La at the Σ9 (114)[1-10] symmetric tilt grain boundary in bcc Mo, one solute atom per 0.84 nm² by r²SCAN (remark: this method missed its lab check) → segregation energy from a substitutional site in bulk Mo (negative if bound) (most stable site) -3.15 eV